Computed values

the second transition state in the aqueous cleavage of the Si-Si bond of SiH-Si under the dimer of a nine-atom cage cut from Si(100) and capped with H (a cluster model of silicon) by HF2⁻, 3 further explicit waters, etchant at 1 mol/L, associative path; at this point: Si-Si breaks and H transfer by ωB97M-V/SMD//B3LYP-D4 -> WBI of the Si–Si bond to the leaving group 0.30, charge of the central Si in Knizia's intrinsic atomic orbital scheme 0.60 e, IAO atomic charge on the departing Si atom -0.23 e
first intermediate in the aqueous cleavage of the Si-Si bond of Si(OSiH3)(SiH3)2-SiH3 (a cluster model of silicon under its native oxide) by HF2⁻, 3 further explicit waters, etchant at 1 mol/L, associative path; at this point: adduct by ωB97M-V/SMD//B3LYP-D4 -> WBI of the Si–Si bond to the leaving group 0.95, charge of the central Si in Knizia's intrinsic atomic orbital scheme 0.55 e, IAO atomic charge on the departing Si atom 0.36 e, Si-F Wiberg bond order (new bond) 0.31